First-principles data

Ti₆N₂O (P-31m) by hybrid DFT (HSE06) → density of electronic states g(E) within roughly 0.2 eV on either side of the Fermi level 0.418 states/eV per atom
Fe-Co-Ga compound FeCoGa (I4mm), (100) face, d_slab = 5.7 Å by DFT-PBEsol → density of electronic states g(E) within roughly 0.2 eV on either side of the Fermi level 0.796 states/eV per atom, highest spin moment of any atom 2.477 μ_B
Au-Ag-In compound AuAg₂In (P-3m1), (10-10) face, d_slab = 13.1 Å by DFT (r2SCAN) (remark: doubtful) → density of electronic states g(E) within roughly 0.2 eV on either side of the Fermi level 0.295 states/eV per atom
Y3AgZn2 (P4/mmm), (101) surface, 6.7 Å film by DFT (LDA) → density of electronic states g(E) within roughly 0.2 eV on either side of the Fermi level 1.171 states/eV per atom
Ti-Ta-Cu compound TiTaCu (P4/nmm) by OFR2 → density of electronic states g(E) within roughly 0.2 eV on either side of the Fermi level 0.947 states/eV per atom
iron arsenide (Fe₅As) (Cmmm), (010) face, d_slab = 17.8 Å by DFT-PBEsol → density of electronic states g(E) within roughly 0.2 eV on either side of the Fermi level 0.920 states/eV per atom, DOS spin polarization near E_F -5.74 %, highest spin moment of any atom 2.625 μ_B
CoPdP (P4/nmm) by DFT (LDA) → density of electronic states g(E) within roughly 0.2 eV on either side of the Fermi level 0.263 states/eV per atom
Y-Zr-Ru compound YZr₄Ru₅ (P4/mmm), (110) face, d_slab = 9.2 Å by vdW-DF2 → density of electronic states g(E) within roughly 0.2 eV on either side of the Fermi level 0.929 states/eV per atom
tungsten arsenide (WAs) (I4₁md), (110) face, d_slab = 5.9 Å by DFT-PBEsol → density of electronic states g(E) within roughly 0.2 eV on either side of the Fermi level 0.634 states/eV per atom
chromium silver sulfide (Cr₂AgS₄) (C2/m), (001) face, d_slab = 15.8 Å by DFT-PBEsol → density of electronic states g(E) within roughly 0.2 eV on either side of the Fermi level 0.393 states/eV per atom, DOS spin polarization near E_F 70.81 %, highest spin moment of any atom 2.604 μ_B
Nb2Co7 (C2/m) by hybrid DFT (HSE06) → density of electronic states g(E) within roughly 0.2 eV on either side of the Fermi level 0.396 states/eV per atom, DOS spin polarization near E_F 3.19 %, highest spin moment of any atom 1.951 μ_B
Y-Sc-Ag-Cu compound YScAgCu, film with its surfaces parallel to the (110) planes, thickness ≈ 10 Å, Lu substituted for the outermost Y by MGGAC → density of electronic states g(E) within roughly 0.2 eV on either side of the Fermi level 0.868 states/eV per atom
ScSnTe (P4/nmm), (101) surface, 11.1 Å film by DFT-PBEsol (remark: doubtful) → density of electronic states g(E) within roughly 0.2 eV on either side of the Fermi level 0.629 states/eV per atom
lithium uranium nitride (Li₂UN₂) (P-3m1), (10-11) face, d_slab = 10.5 Å by DFT-PBEsol → density of electronic states g(E) within roughly 0.2 eV on either side of the Fermi level 0.840 states/eV per atom, DOS spin polarization near E_F 74.51 %, highest spin moment of any atom 1.374 μ_B
calcium iron nitride (Ca₃FeN₃) (Cmcm), (110) face, d_slab = 12.8 Å by vdW-DF-cx → density of electronic states g(E) within roughly 0.2 eV on either side of the Fermi level 0.362 states/eV per atom, DOS spin polarization near E_F 20.09 %, highest spin moment of any atom 2.188 μ_B
scandium nickel germanide (ScNi₂Ge₂) (I4/mmm), (100) face, d_slab = 7.7 Å by BEEF-vdW → density of electronic states g(E) within roughly 0.2 eV on either side of the Fermi level 0.791 states/eV per atom
Ni-Ag-Cu compound NiAgCu₄ (P-3m1) by DFT-PBEsol → density of electronic states g(E) within roughly 0.2 eV on either side of the Fermi level 0.462 states/eV per atom, DOS spin polarization near E_F -11.86 %, highest spin moment of any atom 0.225 μ_B
Ca-Pd-Ni compound Ca₃PdNi (P2₁/m), (010) face, d_slab = 4.2 Å by optB88-vdW → density of electronic states g(E) within roughly 0.2 eV on either side of the Fermi level 0.504 states/eV per atom
Ca-Mg-In compound CaMgIn (Pnma), (001) face, d_slab = 17.5 Å by hybrid DFT (HSE06) → density of electronic states g(E) within roughly 0.2 eV on either side of the Fermi level 0.610 states/eV per atom
Co-Ni-Cu-Al compound CoNiCuAl (F-43m), (110) face, d_slab = 4.0 Å by r2SCAN+SOC → density of electronic states g(E) within roughly 0.2 eV on either side of the Fermi level 0.588 states/eV per atom, highest spin moment of any atom 1.638 μ_B, maximum on-site orbital magnetic moment (absolute value) 0.059 μ_B
Pt-Ag compound Pt₇Ag₅ (P2/m), (100) face, d_slab = 5.9 Å by BLYP → density of electronic states g(E) within roughly 0.2 eV on either side of the Fermi level 1.101 states/eV per atom
TaWC2 (P-6m2), (11-20) surface, 4.4 Å film by DFT-PBEsol → density of electronic states g(E) within roughly 0.2 eV on either side of the Fermi level 0.641 states/eV per atom
CaMg2Cu2 (I4/mmm), (100) surface, 4.2 Å film by hybrid DFT (HSE06) (remark: doubtful) → density of electronic states g(E) within roughly 0.2 eV on either side of the Fermi level 0.371 states/eV per atom
ZrV2 (P63/mmc), (10-10) surface, 13.4 Å film by HSE12s → density of electronic states g(E) within roughly 0.2 eV on either side of the Fermi level 1.170 states/eV per atom